Calculated properties

crystal & space group & system & theory & remark & result \\
\hline
Pd$_3$V$_2$S$_8$ & P$\bar{3}$m1 & - & r2SCAN+D3(BJ) & - & mean electron mass 0.88 m_e \\
Au2Pd3Sn2 & C2/m & - & r²SCAN & - & volume 17 Å³/atom \\
Ir$_2$Co$_2$NiAl$_5$ & - & (110) surface slab, film thickness ca. 8 Å, Miller indices {101} in the underlying tetragonal lattice, Pt substitution at the outermost Al positions & r²SCAN & doubtful & work function 4.7 eV \\
Y$_6$ScGaN$_8$ & R$\bar{3}$m & - & r²SCAN & - & lattice constant a 3.389 Å; lattice constant c 65.46 Å \\
scheelite-type LiBiF$_4$ & - & (001)-oriented surface, thickness t = 5.6 Å & r²SCAN & - & surface energy 0.6 J/m2 \\
TiMoSe2Te2 & P3m1 & - & optB88-vdW & - & density of states within about 0.4 eV of the Fermi level 0.384 states/eV per atom \\
Mg3Y3Cu2Ga & P-62m & (10-10) surface, 19.3 Å film & r²SCAN & - & surface energy 1.3 J/m2 \\
scheelite CaWO$_4$ & - & - & LDA & - & calculated widest gap near the Fermi level 4.101 eV; calculated gap between filled and empty levels 4.101 eV \\
NaAg$_2$TlSe$_2$ & P$\bar{3}$m1 & (11$\bar{2}$0)-oriented surface, thickness t = 8.9 Å & HSE06 & - & ionization energy 4.9 eV \\
La$_2$Ni$_2$GeAs & P$\bar{6}$m2 & neutral native Ge interstitial, supercell size: 24 atoms & optB86b-vdW & - & density of states within about 0.4 eV of the Fermi level 0.601 states/eV per atom \\
W$_3$Mo$_2$S$_6$Se$_4$ & Cm & free-standing 2D crystal, 1L & TASK & - & electron affinity 3.8 eV \\
Ba$_3$SiI$_2$ & Fddd & (010)-oriented surface, thickness t = 3.5 Å & HISS & - & electron affinity 1.9 eV \\